Computed values

formula, symmetry, system, theory, remark, result
amorphous In-Zn-O with In:Zn = 1:2, -, "O atom (neighbours Zn at 1.96 Å (which has 4 O), In at 2.07 Å (4 O), In at 2.12 Å (6 O), Zn at 2.49 Å (4 O); 2.58 Å from the defect) at interstitial H (charge -1; as H on metal; nearest metals Zn at 1.7 Å, Zn at 1.8 Å, In at 2.1 Å, Zn at 3.1 Å and Zn at 3.7 Å)", LAK ΔSCF on r2SCAN geometries, "not checked against measurements; a learned potential made the glass; usually not the lowest form at this charge; without the cell's charged background, about 0.2 eV higher per unit of positive charge", ΔBE(O 1s) relative to the O mean in the defect-free film -0.14 eV
gas-phase dissociation RhCp(C2Me2)(CO)⁺ → Rh(C2Me2)(CO) + Cp⁺, -, C2Me2: 2-butyne, ωB97M-V//ωB97X-D3(BJ), not checked against measurements, E_diss at 0 K 5.01 eV
amorphous HfO2 with 6.7 OH per nm², -, "reaction O-H* + HfCp2Me2 → O-Hf(C5H5)2Me* + CH4 (HfCp2Me2 = bis(cyclopentadienyl)dimethylhafnium) at a full inhibitor layer of trimethoxy(propyl)silane (bound by Si(nPr)(OMe)3 + H* → SiC5H13O2* + CH4O; 2.5 per nm²), less one molecule per cell,, 1.19 nm² cell", r2SCAN+rVV10, one patch of a glass that a learned potential made, Bader charge on the reacting O atom in the transition state -1.30 e; Bader charge on the reacting H atom in the transition state 0.51 e; Bader charge on the reacting Hf atom in the transition state 2.25 e; Bader charge on the reacting C atom in the transition state -0.43 e
gaseous YCl3(NCMe), -, name: (acetonitrile)trichloroyttrium, binary-encounter-Bethe (BEB) theory on Hartree-Fock orbitals with an ωB97M-V threshold, not checked against measurements; Hartree-Fock's electronic state may differ from DFT's, maximum total ionisation cross section by electron impact 19.1 Å²; electron energy at the peak of the ionisation cross section 72 eV
wurtzite Al0.67Sc0.33N with 12.5% Y on the cation sublattice, -, "zero pressure, one Al26Sc16Y6N48 SQS, single-domain state", DFT-r2SCAN, the same calculation in r2SCAN+rVV10 missed its lab check, "d33 piezoelectric coefficient 30.3 pm/V; d31 piezoelectric coefficient -11.3 pm/V; d15 piezoelectric coefficient -2.4 pm/V; film piezoelectric modulus d33,f under substrate clamping, along c 14.67 pm/V"
gaseous Sb(NMe2), -, -, ωB97M(2)//PBE0-D3(BJ), a ground state's spin is unsure, relative energy of the broken-symmetry singlet (triplet = 0) 7.3 kJ/mol
Zr(NMe2)4 adsorbed on amorphous InGaZnO4 with 6.9 OH per nm², -, "coverage 0.86 per nm², reacted: ZrC8H25N4 (with H from the surface, on Ga and O)", r2SCAN+rVV10, "not checked against measurements; one small patch, and a learned potential made the glass; the surface is metastable, as it has a lower form; other products may be lower", "reaction energy for chemisorption from the gas, with reaction at the surface (negative = exothermic) -3.76 eV"
gaseous ZrF4(thf), -, name: tetrafluoro(tetrahydrofuran)zirconium, binary-encounter-Bethe (BEB) theory on Hartree-Fock orbitals with an ωB97M-V threshold, not checked against measurements; Hartree-Fock's electronic state may differ from DFT's, maximum total ionisation cross section by electron impact 17.0 Å²; electron energy at the peak of the ionisation cross section 101 eV
second intermediate in the aqueous cleavage of the Si-H bond of Si(GeH3)2(SiH3)-H (a cluster model of SiGe) by OH⁻, -, "3 further explicit waters, etchant at 1 mol/L, associative path; at this point: with the bond broken and a new group on the center", ωB97M-V/SMD//B3LYP-D4, -, IAO partial charge of the central Si 0.59 e; IAO atomic charge on the departing H atom -0.50 e; Wiberg index of the Si–O bond just formed 0.78
diamond cubic Si, Fd-3m, "B_{Si}, defect charge -1, concentration 1e20 cm⁻³, carrier-phonon scattering not included", HSE06 (partly with r2SCAN force constants) + T-matrix and Boltzmann transport, the same calculation in r2SCAN missed its lab check on dopants that give free carriers, "avg. phonon-defect scattering rate (ΔM only, f = 1 THz) 0.0095 ns⁻¹; avg. phonon-defect scattering rate (ΔM only, f = 1.5 THz) 0.049 ns⁻¹; avg. phonon-defect scattering rate (ΔM only, f = 2 THz) 0.16 ns⁻¹; avg. phonon-defect scattering rate (ΔM only, f = 3 THz) 1.1 ns⁻¹; avg. phonon-defect scattering rate (ΔM only, f = 4 THz) 6.2 ns⁻¹; avg. phonon-defect scattering rate (ΔM only, f = 6 THz) 25 ns⁻¹"
wurtzite GaN with 41.7% Lu on the cation sublattice, -, "stress-free, Ga28Lu20N48 SQS supercell, one configuration", DFT (LDA), not checked against measurements, cell length a 3.372 Å; c-axis length 5.234 Å
reaction Ru(CH2CHCHCH2)(PhEt)* → Ru(CH2CHCHCH2)* + PhEt* on Ru(0001) precovered with 7.5 H per nm², -, "1.59 nm² cell, PhEt: ethylbenzene", optB88-vdW//rev-vdW-DF2, "the same calculation in rev-vdW-DF2 missed its lab check on clean surfaces' barriers; the barrier may be far too high, as the path may not begin at the reactant's lowest pose", "intrinsic activation energy of the surface step, from the adsorbed reactant 0.35 eV; E_a,app (from the gas-phase reactant) -2.69 eV; transition-state destabilisation relative to the clean surface, both energies referenced to the gas (positive = less stable) 0.45 eV"
zinc-blende GaP, F-43m, "Sn on P's site, with the pure elements as reservoirs", rev-vdW-DF2 with HSE06 band edges, not checked against measurements, formation energy (E_F = E_g/2) 2.11 eV; lowest-formation-energy charge state at midgap -1 e
oxygen vacancy in amorphous indium–gallium–zinc oxide (In:Ga:Zn atomic ratio 3:1:1), -, "168-atom supercell, sample 4, E_F at the CBM, referenced to ½O2", DD-PBE0, a learned potential made the glass; not checked against measurements; the highest saddle's energy is only estimated, "E_f + E_m (lowest formation energy, long-range migration barrier), q = +2 3.73 eV"
the gas-phase dissociation HfCp2Br2⁺ → HfCp2Br⁺ + Br, -, -, ωB97M-V//ωB97X-D3(BJ), not checked against measurements, E_diss at 0 K 1.41 eV
non-crystalline SiO2 with 4.1 surface OH groups per square nanometer, -, "reaction [C4H9O3P]H* + Hf(OtBu)4 → [C4H9O3P]Hf(OtBu)3* + tBuOH (Hf(OtBu)4 = tetrakis(tert-butoxo)hafnium) at a full inhibitor layer of butylphosphonic acid (bound by BuPO3H2 + OH* → PC4H10O3* + H2O; 3.4 per nm²), less one molecule per cell,, lateral cell area 1.45 nm², under 10 Pa of gas", transition-state theory on HSE06-D3(BJ)//r2SCAN+rVV10, not checked against measurements; an upper limit; one patch of a glass that a learned potential made; the slab has a lower form; with estimated vibrations, log10 of the reaction probability per impingement at T = 250 °C 0.0
3C-SiC, F-43m, "V_{C}-H_{i} complex, ground-state configuration in each charge state", DFT-r2SCAN, not checked against measurements, "charge-state +1 relaxation volume, Fermi level pinned to the valence band edge 1.3 Å^3; V_rel (q = +1, E_F = CBM) 0.8 Å^3; minimum dE_f/dε over defect orientations for biaxial tensile strain in the (001) plane, q = +1, E_F at the VBM -115 meV/%; max. slope of formation energy vs. (001) biaxial tensile strain across orientational variants of the defect, q = +1, E_F = VBM 157 meV/%; dE_f/dε for uniaxial stress ∥ [110] (ε > 0 in tension, q = +1, E_F = E_VBM, min. over orientations) -61 meV/%; max. dE_f/dε over orientations (uniaxial stress ∥ [110], tensile ε > 0, q = +1, E_F = E_VBM) 113 meV/%"
"TiN (100), bare", -, "reaction butanal → C4H7O* + H* (by C-H scission, on the surface's metal atoms), lateral cell area 1.16 nm², under 10 Pa of gas", transition-state theory on optB88-vdW//r2SCAN+rVV10, r2SCAN+rVV10 missed its lab check on sticking probabilities, "Arrhenius activation energy referenced to the adsorbed state at 250 °C 0.93 eV; lg(k/s⁻¹) for the reaction starting from the adsorbed state, 250 °C 4.6; log10(k_−1/s⁻¹) for the reverse step at 250 °C 4.5; log10 of the reaction probability per impingement at T = 250 °C -1.3"
amorphous HfSiO4, -, "reaction Hf-O + HCl → Hf-Cl + H-O of one molecule with one Hf-O bond, at one 1.99 Å bond picked for a low transition state, with the attacked Hf bonded to 5 O, and the leaving O to 1 Si and 1 Hf at an angle of 109° to the bond", PBE0-D3(BJ) on r2SCAN+rVV10 geometries, the same calculation in r2SCAN+rVV10 missed its lab check on reaction energies; a learned potential made the glass; other bonds change too; the search is unsure in glasses with a metal; the attacked bond doesn't fully break, "Δ_rE relative to the infinitely separated molecule and glass, negative if exoergic -0.69 eV"
amorphous In-Ga-Zn-O (In:Ga:Zn = 5:1:3), -, "Ga atom (bonded to 4 O; 3.48 Å from the defect) at an O vacancy holding one H (charge -1; as H on metal; the missing O was bonded to 1 Ga and 2 Zn; nearest metals Zn at 2.0 Å, Zn at 2.0 Å, Ga at 2.1 Å, In at 2.6 Å and Ga at 3.3 Å)", DFT-r2SCAN, "not checked against measurements; a learned potential made the glass; metals trap two of the electrons, and in HSE06 such forms are almost never as stable as charge +1; without the cell's charged background, about 0.2 eV higher per unit of positive charge; with the core hole its sign may differ", "Ga 1s BE shift (initial state only) vs. mean Ga BE of the defect-free film -0.12 eV; ΔE_B(Ga 1s, initial state) with respect to the same site in the defect-free cell 0.07 eV"
amorphous In-Ga-Zn-O (In:Ga:Zn = 1:3:2), -, "O atom (bonded to 1 In and 2 Ga; 3.10 Å from the defect) at an O vacancy holding one H (charge +1; as H on metal; the missing O was bonded to 1 In and 2 Ga; nearest metals Ga at 1.9 Å, Ga at 1.9 Å, In at 2.7 Å, Zn at 3.4 Å and In at 3.5 Å)", DFT-r2SCAN, such values missed their lab check; a learned potential made the glass, C_Q(¹⁷O) 6.11 MHz; electric field gradient asymmetry parameter 0.33
gaseous BaI2, -, name: barium diiodide, B2GP-PLYP-D3(BJ)//ωB97X-D3(BJ), "not checked against measurements; probably a little low, as the bonds to iodine come out too short", vertical electron affinity 1.03 eV; anion VDE 1.14 eV
clean Cu(111) surface versus an a-SiO2 surface with 4.1 OH groups per nm², -, "initial uptake of (diisopropylamino)silane with no inhibitor, precursor pressure of 10 Pa", transition-state theory on r2SCAN+rVV10 (no better than guessing on published processes), "this method missed its lab check on sticking probabilities; first steps on ideal surfaces, not a film's selectivity; one patch of a glass that a learned potential made; the reference surface relaxed to a lower form; the slab has a lower form; this approach missed its lab check on selectivity; uptake on Cu(111) may be too high", log10 of the Cu(111)/SiO2 uptake rate ratio at 150 °C 0.0; log10 of the Cu(111)/SiO2 uptake rate ratio at 250 °C 0.4; log10 of the Cu(111)/SiO2 uptake rate ratio at 350 °C 1.2
LaIr2As2, P4/nmm, r2SCAN structure, r2SCAN + Boltzmann transport with a constant mean free path, not checked against measurements, "orbital MR (B ⊥ I, Bλ = 100 T nm, three-axis average) 1.6 %; orbital MR (B ⊥ I, Bλ = 1000 T nm, three-axis average) 34 %; longitudinal orbital magnetoresistance Δρ/ρ at Bℓ = 100 T nm, averaged over three axes 0.48 %; longitudinal orbital magnetoresistance Δρ/ρ at Bℓ = 1000 T nm, averaged over three axes 9.3 %"